## Au(111) with 7.7 F/nm² on the terrace, etch step *AuF + *F → AuF2(g) (the Au is an adatom, and takes F from the terrace), surface area of 1.16 nm² per cell
rev-vdW-DF2//r2SCAN+rVV10 results
remark: not checked against measurements; the initial surface has a lower form
activation barrier: 0.05 eV

## cubic InP (F-43m), H(P) center, charge state 0, off-center H resembling a vacancy-interstitial pair, defect density 1e20 cm⁻³
r2SCAN + T-matrix and Boltzmann transport results
remark: this method missed its lab check
mean phonon-defect scattering rate τ⁻¹ at 0.5 THz from the force-constant perturbation V_K alone: 0.16 ns⁻¹
mean phonon-defect scattering rate τ⁻¹ at 1 THz from the force-constant perturbation V_K alone: 5.2 ns⁻¹
mean phonon-defect scattering rate τ⁻¹ at 1.5 THz from the force-constant perturbation V_K alone: 82 ns⁻¹
mean phonon-defect scattering rate τ⁻¹ at 2 THz from the force-constant perturbation V_K alone: 62 ns⁻¹
mean phonon-defect scattering rate τ⁻¹ at 3 THz from the force-constant perturbation V_K alone: 97 ns⁻¹

## α-quartz SiO2 (P3221), (P(Si)–F(O)) defect complex, charge +1, spin 1/2, about C1 symmetry, nucleus: O with 2 Si at 1.62 Å, 2.77 Å from the atom with the most spin
DD-PBE0 on HSE06 geometries results
remark: this charge is never the stable one
¹⁷O Fermi contact term: -61.7 MHz
anisotropic ¹⁷O hyperfine coupling constant b (A∥ = a + 2b): -10.1 MHz
¹⁷O quadrupole coupling constant: -5.31 MHz
spin density integrated over the atom's Voronoi cell: 0.077 electrons

## TiC (Fm-3m), Zn migration by the vacancy mechanism, on C's site, paired with a vacancy of C
optB86b-vdW on r2SCAN geometries results
remark: not checked against measurements
vacancy–solute binding energy, positive for attraction: 0.10 eV

## SiMe3(NHSiMe3) adsorbed on fluorinated monoclinic HfO2(001), with 7.6 bridging F per nm², adsorbed without dissociation, 0.95/nm²
RPBE-D3//r2SCAN+rVV10 results
remark: not checked against measurements; one of several forms of this termination; the surface is metastable, as it has a lower form
adsorption energy (negative if bound): -0.89 eV

## clean W(110), reaction HfCp(NMe2)3 → C11H22HfN3* + H* (by C-H scission; HfCp(NMe2)3 = (cyclopentadienyl)tris(dimethylamido)hafnium) at a full inhibitor layer of thiophene (bound by thiophene → C4H4S*; 2.7 per nm²), A = 1.48 nm² per cell
r2SCAN+rVV10 results
q_Bader of the reacting W atom at the transition state: 0.32 e
q_Bader of the reacting C atom at the transition state: 0.53 e
q_Bader of the reacting H atom at the transition state: -0.32 e

## Cu(111)/bcc Ta(110) CSL heterointerface containing S, solute coverage 1 atom per 0.78 nm², 14:10 coincidence cell, 10.2° rotation, Ta strained 3.1% and -2.7%
RPBE results
remark: the same calculation in r2SCAN missed its lab check; an idealized interface, with no sites tried inside the Ta; the conductor would break within itself first
Rice-Wang embrittlement energy per solute atom, signed negative for embrittlers and positive for cohesion enhancers, solute ending up on the Cu fracture surface: -0.14 eV

## OH-terminated m-ZrO2(-111) (4.5 bridging OH nm⁻²), F atom (bonded to Zr of the surface; accepting an H bond from O) of reacted HF (split into F (on Zr) and H (on O)), adsorption density 0.75 nm⁻²
HSE06 ΔSCF on r2SCAN+rVV10 geometries results
remark: not checked against measurements; other products may be lower
F 1s core-electron binding energy shift (ΔCEBE) relative to F bound to H in an isolated HF molecule: -5.55 eV